Within HSE, a Si vacancy with added 2 H near the interface of SiO2 on the polar faces of 4H-SiC (depth 3.2 Å in the 4H-SiC, SiO2 on Si-face (0001), interface 1) (remark: one site in one model; the defect moves or rebonds away from this site; a broken-symmetry spin state; not checked against measurements) is found to have a binding energy (positive if bound) relative to 2 separate atoms of interstitial H 7.0 Å into the 4H-SiC (Fermi level at the VBM of 4H-SiC) of 1.54 eV.

Within LDA, Pca2₁ Hf0.5Zr0.5O2 with 3.12% Co on cation sites, compensated by vacancies on 1.56% of O sites (stress-free, one Zr16Hf15CoO63 SQS, homogeneous ferroelectric reversal along the tetragonal-mediated path) (remark: not checked against measurements) is found to have a switching barrier Eb of 43.0 meV per formula unit, an end-point energy difference of the switching path (final minus initial) at fixed dopant arrangement of 9.9 meV per formula unit and a ferroelectric polarization Ps along c, half of the total reversal 2P_s of 52.3 μC/cm².

Within RPBE-D3//r2SCAN+rVV10, SF6/Si(100)-(2×1) with OH and H on opposite ends of each dimer and every OH on the same side of the row (coverage 0.85 per nm², reacted: split into SF4 (unbound) and 2 × F (on Si), 2 S-F bonds opened) (remark: not checked against measurements; other products may be lower) is found to have an energy of reactive adsorption from the gas phase, negative for exothermic adsorption of -4.05 eV.

the gas-phase reaction SnH3(NiPr2) → SnH4 + iPrN=CMe2 was studied in PBE0-D3(BJ) (remark: not checked against measurements), where its single-step enthalpy barrier at 298 K equals 230.4 kJ mol⁻¹ and its activation entropy ΔS‡ at T = 298 K and p = 1 bar for a single step equals -4 J/(mol K).

An In atom (neighbours O at 2.03, 2.13, 2.15, 2.15 and 2.17 Å; nearest metal Ga at 2.93 Å; 2.33 Å from the defect) at an O vacancy (charge +1; the missing O was bonded to 3 In and 1 Ga; nearest metals In at 2.1 Å, In at 2.2 Å, In at 2.3 Å, Ga at 2.3 Å and Ga at 3.3 Å) in am-InGaZnO4 was studied in HSE06 on r2SCAN geometries (remark: not checked against measurements; a learned potential made the glass; it may ionize in a larger cell; this method's Ga and In couplings were 30 to 70% too small in two measured radicals; the isotropic part lacks core polarization; this form is never the stable one in HSE06), where its isotropic hyperfine interaction with the indium-115 nucleus equals 256 MHz, its ¹¹⁵In hyperfine interaction along the principal axis of weakest coupling equals 247 MHz, its ¹¹⁵In HFCC (intermediate-magnitude principal component) equals 248 MHz and its ¹¹⁵In hyperfine interaction along the principal axis of strongest coupling equals 272 MHz.

An O atom (bonded to 1 In and 3 Zn; 3.48 Å from the defect) at an O vacancy (charge +2; the missing O was bonded to 2 In and 2 Zn; nearest metals In at 2.5 Å, Zn at 2.6 Å, Zn at 2.6 Å, Zn at 2.6 Å and In at 2.7 Å) in amorphous 5:1:6 indium-gallium-zinc oxide was studied in r²SCAN (remark: not checked against measurements; a learned potential made the glass; without the cell's charged background, about 0.2 eV higher per unit of positive charge; with the core hole its sign may differ), where its O 1s binding energy shift without final-state effects, relative to the O average in the defect-free film equals 0.67 eV and its initial-state O 1s core-level binding energy shift relative to the same atom in the defect-free structure equals 0.38 eV.

Cr on Rh's site at the antiphase boundary on (110) in RhAl (space group Pm-3m) (with a shift of 1/2[1-11], after sliding sideways from the ideal structure) was studied in r²SCAN, where its Bader charge on Cr at the site closest to the fault plane equals 0.24 e, its distance between chromium and its closest atom, for Cr on the site nearest the fault plane equals 2.646 Å, its net atomic charge of Cr from Bader analysis, far from the fault equals 0.11 e, its Cr nearest-neighbour distance far from the fault plane equals 2.624 Å and its relaxation volume far from the fault equals 2.0 Å³.

(11-20) cleavage of GeTe (space group R3m) (polar rhombohedral structure, cut between atomic planes 2.09 Å apart, with Ge and Te outermost on both sides) was studied in r²SCAN, where its tensile stress across the cleavage plane when rigidly opened by 1.4 Å equals 3.98 GPa, its tensile stress across the cleavage plane when rigidly opened by 1.9 Å equals 2.15 GPa, its tensile stress across the cleavage plane when rigidly opened by 2.6 Å equals 0.85 GPa and its tensile stress across the cleavage plane when rigidly opened by 3.6 Å equals 0.27 GPa.

the gas-phase reaction H2O + SiF(OSiH3)3 → HF + Si(OH)(OSiH3)3 (second reactant: a molecular model of a fluoride; surface modeled: silica) was studied in ωB97M-V//ωB97X-D3(BJ), where its ratio of the Eckart tunneling-corrected to the uncorrected rate constant for the highest TS at 100 °C equals 1.2, its ratio of the Eckart tunneling-corrected to the uncorrected rate constant for the highest TS at 200 °C equals 1.1, its ratio of the Eckart tunneling-corrected to the uncorrected rate constant for the highest TS at 300 °C equals 1.1 and its ratio of the Eckart tunneling-corrected to the uncorrected rate constant for the highest TS at 400 °C equals 1.

Within HSE06 (relaxed in HSE06), H interstitial in 1:4:1 (In:Ga:Zn) amorphous In-Ga-Zn oxide (remark: a learned potential made the glass; the activation energy is too high, to judge by measurements) is found to have a standard deviation among samples of the long-range migration barrier measured from the deepest site, charge +1 of 0.12 eV.

Within ωB97M-V/SMD//B3LYP-D4, the aqueous cleavage of the Ge-O bond of GeCl3-OGeH3 (a cluster model of GeO2) by HCl (3 further explicit waters, etchant at 1 mol/L, its parts already together, associative path) (remark: this method missed its lab check) is found to have an electronic energy ΔE of the prereaction complex referenced to the free reactants of -26.9 kJ mol⁻¹, a ΔE‡_el (separated reactants → TS1, Ge-Cl bond formation) of -17.8 kJ mol⁻¹, an Eel(INT1, adduct) − Eel(separated reactants) of -26.8 kJ mol⁻¹, a ΔE(TS2, H transfer) relative to separated reactants of -12.9 kJ mol⁻¹, an electronic energy of the adduct intermediate IM2 with respect to the separated reactants of -21.0 kJ mol⁻¹ and an electronic energy of the third transition state (Ge–O bond breaking) with respect to the separated reactants of -4.4 kJ mol⁻¹.

the step TiHBr3* + H* → TiBr3* + H2* on the Al-terminated γ-TiAl(110) surface was studied in r2SCAN+rVV10//rev-vdW-DF2 (remark: the same calculation in rev-vdW-DF2 missed its lab check; the saddle is only one stage's, and another may be higher; a lower path, on which other bonds change too, may exist; DFT didn't follow the whole path; the slab's lower magnetic state isn't used), where its energy barrier measured from the isolated adsorbed reactants equals 1.54 eV.

Within HSE06 ΔSCF on r2SCAN+rVV10 geometries, a C atom (bonded to H, O and 2 C; one of 4 alike) of intact adsorbed Hf(OiPr)4 on NH2/NH-terminated β-Si3N4(0001) with 6.0 NH2 nm⁻² and 6.0 NH nm⁻² (adsorption density 0.67 nm⁻²) (remark: not checked against measurements) is found to have a core-level C 1s binding-energy shift (relative to C bonded to H, O and 2 C in gaseous Hf(OiPr)4) of -1.33 eV.

the reactant complex of the gas-phase reaction Al(CH3CH(CH3)O)(CH3)2 + SiCl(OSiH3)3 → Al(CH3)2Cl + Si(OSiH3)3(OCH(CH3)2) (singlet; second reactant: a molecular model of a chloride; surface modeled: silica) was studied in ωB97X-D3(BJ), where its entropy with respect to the infinitely separated reactants (298 K, 1 bar) equals -266.9 J/(mol K), its d(Al–O) of the additional bond between the reactants equals 1.88 Å, its bond order (Mayer) of the additional Al···O bonding interaction between the reactants equals 0.57 and its Hirshfeld group charge Q of the atoms originating from the first reactant equals 0.09 e.

Within HSE06 on r2SCAN+rVV10 geometries, Al0.67Sc0.33N with 12.5% cation-site Ge doping compensated by 4.17% cation-site vacancies in the layered-hexagonal (h-BN-type) phase, layers held planar (zero pressure, one Al24Sc16Ge6N48 SQS) (remark: not checked against measurements) is found to have an energy relative to the wurtzite-type (B4) structure of 112.6 meV per formula unit.

Within scalar-relativistic LDA, an isolated neutral Os–Bi atom pair (lowest-lying state found, central collision (b = 0), energy in the centre-of-mass frame) (remark: not checked against measurements) is found to have a r_min at 300 eV of 1.047 Å, a r_min at 1000 eV of 0.795 Å and a r_min at 3000 eV of 0.598 Å.